| Crystal | Symmetry | System | Theory | Remark | Result |
|---|---|---|---|---|---|
| gaseous AlHEt | - | name: ethylhydridoaluminium | binary-encounter-Bethe (BEB) theory on Hartree-Fock orbitals with an ωB97M-V threshold | not checked against measurements | total electron-impact ionization cross section Q_ion(8 eV) 0.214 Å²; total electron-impact ionization cross section Q_ion(10 eV) 0.703 Å²; total electron-impact ionization cross section Q_ion(12 eV) 1.30 Å²; total electron-impact ionization cross section Q_ion(15 eV) 2.44 Å²; total electron-impact ionization cross section Q_ion(20 eV) 4.77 Å²; total electron-impact ionization cross section Q_ion(30 eV) 7.69 Å² |
| amorphous indium-gallium oxide (3:1 In:Ga) | - | O atom (bonded to 2 In and 1 Ga at 1.83 to 2.11 Å) (the lower in coupling of 2 such), defect-free, quenched sample 2 | LAK on r²SCAN geometries | such values missed their lab check; a learned potential made the glass | NQCC C_Q for ¹⁷O 4.79 MHz |
| gas-phase oxidative addition Mo(CH2CHCH2)Cp(CO) + HCl → MoH(CH2CHCH2)CpCl(CO) | - | - | transition-state theory with Eckart tunneling on ωB97M-V//ωB97X-D3(BJ) | this method missed its lab check on rates; part of the path wasn't followed, so the barrier may be higher; overstated, as the saddle lies below the reactants; may be far slower at low pressure | log10 of the bimolecular rate constant in cm³/(molecule·s) at 100 °C (high-pressure limit) -9.4; log10 of the bimolecular rate constant in cm³/(molecule·s) at 200 °C (high-pressure limit) -9.5; log10 of the bimolecular rate constant in cm³/(molecule·s) at 300 °C (high-pressure limit) -9.7; log10 of the bimolecular rate constant in cm³/(molecule·s) at 400 °C (high-pressure limit) -10.1 |
| 0.25 ML O(fcc)/Ir(111)-(2×2) | - | Si atom (in H4NSi3; bonded to H and N, and to O and Ir of the surface) of reacted trisilylamine (split into H4NSi3 (on Ir and O) and 5 × H (on Ir)), coverage 0.98 per nm² | r²SCAN ΔSCF on r²SCAN+rVV10 geometries | its lab check passed, but had no case like this; other products may be lower | Si 2p3/2 binding energy (referenced to the Fermi level, calibrated to one measured line) 100.37 eV |
| InGaZnO4 in the amorphous phase | - | O atom (bonded to 2 In, 1 Ga and 1 Zn at 1.87 to 2.24 Å), defect-free, quenched sample 2 | r²SCAN with semicore states | such values missed their lab check; a learned potential made the glass | NQCC C_Q for ¹⁷O 2.21 MHz |
| polar Pca2₁ phase of ZrO2 with 3.12 cat.% In and 3.12 cat.% Nb | - | stress-free, one quasi-random Zr30InNbO64 cell, single domain, axis 1 the long one and 3 along the polarization as counted from fluorite | LDA | not checked against measurements | C11 393 GPa; C22 389 GPa; C33 369 GPa; C23 132 GPa; C13 125 GPa; C12 162 GPa |
| amorphous In-Zn oxide (In:Zn = 1:2) | - | O atom (of a hydroxyl; neighbours Zn at 2.04 Å (which has 4 O), In at 2.17 Å (4 O), In at 2.35 Å (6 O); H at 1.004 Å; 1.0 Å from the defect) at an O vacancy holding two H (charge +2; as one H on metal and a hydroxyl; the missing O was bonded to 2 In and 2 Zn; nearest metals Zn at 2.0 Å, In at 2.1 Å, In at 2.6 Å, Zn at 3.0 Å and Zn at 3.0 Å) | HSE06 ΔSCF on r²SCAN geometries | a learned potential made the glass; without the cell's charged background, about 0.2 eV higher per unit of positive charge | O 1s core-level binding energy shift relative to the O average in the defect-free film 1.65 eV |
| monoclinic ZrO2(-111), hydroxylated (4.5 bridging OH per nm²) | - | H2O adsorbed on a full inhibitor layer of aniline (bound by aniline + OH* → C6H6N* + H2O; 2.3 per nm²), 1.33 nm² cell, gas at 10 Pa | transition-state theory on optB88-vdW//r²SCAN+rVV10 | r2SCAN+rVV10 missed its lab check on layers' densities and losses | log10 of the equilibrium fractional coverage of the molecular (non-dissociated) precursor state at 250 °C, ignoring its reactions -4.2 |
| CoSi (cobalt monosilicide) | P213, no. 198 | 0.2 at.% excess Si | PBEsol + dilute-defect thermodynamics | the same calculation in r2SCAN missed its lab check on diffusion in compounds; a lower path may exist | effective Ea of diffusion by the divacancy mechanism at 300 °C, sum of formation and migration energies 4.39 eV |
| reaction [Pd(NH2OH)(H2O)3]²⁺ ⇌ [Pd(NH2OH)(OH)(H2O)2]⁺ + H⁺ in aqueous solution | - | ligand, in any protonation state: hydroxylamine | ωB97M-V/C-PCM//B3LYP-D4 with no outer waters and a literature proton hydration energy | the same calculation in ωB97M-V/SMD missed its lab check | pKa (25 °C) -8.0 |
| a Si vacancy near the interface of HfO2 on Si(001) | - | 1.7 Å into the Si from interface 1, the upper (001) face of Si against HfO2, at a site bonded to 4 Si | r²SCAN | one site in one model; the carrier is trapped on other atoms nearby; not converged with the cell's size; the same calculation in HSE06 missed its lab check | effective electron correlation energy, U_eff, of the defect in charge state -1 0.39 eV |
| charge-compensated La/Ti co-doped polar orthorhombic Hf0.5Zr0.5O2 (Pca2_1) with La on 6.25% and Ti on 3.12% of cation sites and vacancies on 1.56% of O sites | - | stress-free, one quasi-random Zr15Hf14La2TiO63 cell, single domain, axis 1 the long one and 3 along the polarization as counted from fluorite | GGA-PBEsol | not checked against measurements | C44 78 GPa; C55 70 GPa; C66 104 GPa |
| ZrNiSb | Pnma, no. 62 | r2SCAN structure, axes b < a < c | GGA-PBEsol | - | ρ₀λ product along a (constant mean free path approximation) 15.5 ×10⁻¹⁶ Ω m²; ρλ along the b axis at constant λ 24.5 ×10⁻¹⁶ Ω m²; resistivity–mean free path product for transport along c, constant-λ approximation 29.3 ×10⁻¹⁶ Ω m²; ρ×λ figure of merit (constant mean free path, from the isotropic average of the conductivity tensor) 21.5 ×10⁻¹⁶ Ω m² |
| free-standing α-Al2O3(11-20) thin film (corundum, R-3c, 6 cation layers) | - | indexed on a 4.8 × 4.8 × 13.0 Å cell, with 1 × (O replaced by 2 F) on each face per 36 Å² cell | r²SCAN+rVV10 | not checked against measurements | separation of cation layers 1 and 2 (layer 1 outermost, mean of the two faces) 2.366 Å; separation of cation layers 2 and 3 (layer 1 outermost, mean of the two faces) 2.374 Å; separation of cation layers 3 and 4 (layer 1 outermost, mean of the two faces) 2.375 Å |
| NH2 on 1 ML CH3-capped Si(111) (one CH3 atop each top Si) | - | coverage 0.87 per nm², reacted: its N on 2 Si, inserted into a surface bond, and in the surface 1 Si-Si bond opened | RPBE-D3//r²SCAN+rVV10 | not checked against measurements; electrons probably enter the slab's conduction band, so it's sensitive to the cell and method; other products may be lower | reactive chemisorption energy, gas-phase reference (negative = exothermic) -0.43 eV |
| non-crystalline In–Ga–Zn oxide with [In]:[Ga]:[Zn] = 2:1:2 | - | O atom (neighbours Zn at 1.97 Å (which has 4 O), Ga at 2.02 Å (5 O), In at 2.13 Å (5 O), In at 2.17 Å (4 O); 3.69 Å from the defect) at an O vacancy (charge +1; the missing O was bonded to 2 In and 2 Zn; nearest metals In at 2.3 Å, In at 2.3 Å, Zn at 2.7 Å, Zn at 3.1 Å and In at 3.7 Å) | HSE06 on r²SCAN geometries | a learned potential made the glass; it may ionize in a larger cell; this form is never the stable one in HSE06 | s-orbital spin population in the atom's PAW sphere 0.006 electrons; atomic p spin population (PAW sphere) 0.029 electrons |
| gas-phase reaction AsEt3 → AsHEt2 + C2H4 | - | - | CCSD(T)//PBE0-D3(BJ) | not checked against measurements | ΔH^‡(298 K), single step 268.1 kJ mol⁻¹ |
| bare Ru(0001) | - | surface Ru atom (bonded to 9 Ru, and to Mo of the adsorbate; level with the adsorbate-free surface's top heavy atom) beside reacted MoOCl4 (split into ClMoO (on Ru) and 3 × Cl (on Ru)), coverage 0.99 per nm² | r²SCAN+rVV10 | other products may be lower | smallest bonded Ru–Ru distance 2.61 Å; maximum Ru–Ru bond length 2.85 Å; Ru–Mo(ads) bond length 2.30 Å |
| clean Cu(111) surface | - | surface Cu atom (bonded to 9 Cu, and to In of the adsorbate; level with the adsorbate-free surface's top heavy atom; one of 3 alike) beside reacted (3-dimethylaminopropyl)dimethylindium (split into C6H15InN (on Cu) and CH3 (on Cu)), coverage 1.14 per nm² | r²SCAN+rVV10 | other products may be lower | smallest bonded Cu–Cu distance 2.49 Å; maximum Cu–Cu bond length 2.53 Å; Cu–In(ads) bond length 2.70 Å |
| adsorbed Ir(CH2CHCH2)(CO)3 on Al/Ir-terminated IrAl(110) | - | - | RPBE//rev-vdW-DF2 | the same calculation in rev-vdW-DF2 missed its lab check; some starts fell apart, so it may be short-lived | binding energy to the surface (negative if bound) -1.69 eV; reaction energy to form it from solid iridium and gaseous CH4, H2O and H2 8.23 eV |
| ZnO (zinc oxide) | - | N-Ga pair (N_O–Ga_Zn), charge 0, atom: N with 1 Ga at 1.84 Å and 3 Zn at 1.94 to 1.95 Å, part of the defect | r²SCAN | - | net Bader charge on N in the ground state -1.52 e |
| atomic H adsorbed on α-cristobalite SiO2(101) with 4.9 F per nm² | - | coverage 0.61 per nm² | r²SCAN+rVV10 | - | Bader charge on the adsorbate (net, positive for electron loss) 0.01 e; adsorption-induced vacuum level shift 0.00 eV; adsorbate spin magnetic moment from Hirshfeld partitioning (absolute value) 0.89 Bohr magnetons |
| an extra F atom in amorphous WSi2 | - | in one cell, at the most stable site, with nearby atoms Si 1.73, Si 2.36, Si 2.45 Å away, without zero-point energy | PBEsol on rescaled r²SCAN geometries | not checked against measurements; a learned potential made the glass | solution energy per atom at the most stable site relative to F2 gas -2.65 eV |
| gas-phase formation of VO(SiH3)Cl2 and HCl from VOCl3 and SiH4 by silylation | - | - | ωB97M-V//ωB97X-D3(BJ) | not checked against measurements; a species has a lower, rearranged form | H(products) − H(reactants) at 298 K 85.7 kJ mol⁻¹; ΔrG(100 °C, 1 bar) 77.8 kJ mol⁻¹; ΔrG(200 °C, 1 bar) 76.0 kJ mol⁻¹; ΔrG(300 °C, 1 bar) 74.0 kJ mol⁻¹; ΔrG(400 °C, 1 bar) 71.9 kJ mol⁻¹ |